When SiWO$_4$ (No. 65) is calculated with GGA-PBEsol, the calculated electronic band gap is 0.00 eV.